Simulation summary

## *CH<sub>3</sub>CH<sub>2</sub>I → *CH<sub>2</sub>CH<sub>2</sub>I + *H on C<sub>6</sub>H<sub>6</sub>*-precovered Mo(110), 1.7 C<sub>6</sub>H<sub>6</sub>* nm⁻², 1.75 nm² cell
optB88-vdW//rev-vdW-DF2 results
remark: the same calculation in rev-vdW-DF2 missed its lab check on clean surfaces' barriers; the saddle is mainly another motion than the bond's breaking; a reactant or product has no intact minimum; further bonds break past the saddle
energy barrier for the surface reaction from the adsorbed initial state: 0.01 eV

## the reaction Ni(tmeda)Cl2* → Ni(tmeda)Cl* + Cl* on Ni/Si-terminated NiSi(111) precovered with 2.6 H per nm², 1.54 nm² cell, tmeda: tetramethylethylenediamine
r2SCAN+rVV10//rev-vdW-DF2 results
remark: the same calculation in rev-vdW-DF2 missed its lab check on clean surfaces' barriers; an adsorbed state may be short-lived; may be bound too weakly, as this method favours another spin
energy barrier for the surface reaction from the adsorbed initial state: 0.21 eV

## the reaction CHCHC(CC)CC* → CCHC(CC)CC* + H* on Al/Ru-terminated RuAl(110)
r2SCAN+rVV10//rev-vdW-DF2 results
remark: the same calculation in rev-vdW-DF2 missed its lab check; the slab's lower magnetic state isn't used
energy barrier for the surface reaction from the adsorbed initial state: 0.44 eV

## *HCOOH → *COOH + *H on CH<sub>2</sub>CHCH<sub>2</sub>*-precovered Ir(111), 2.9 CH<sub>2</sub>CHCH<sub>2</sub>* nm⁻², 1.03 nm² cell
RPBE//rev-vdW-DF2 results
remark: the reactant is unbound in this method, so this means little
energy barrier for the surface reaction from the adsorbed initial state: 1.06 eV